Computed values

Cd2SiS4 (I-42m)
functional: RPA@r2SCAN
formation energy: -0.87 eV per atom

RaPbSO6 (P312)
functional: DFT-PBEsol
formation energy: -1.42 eV per atom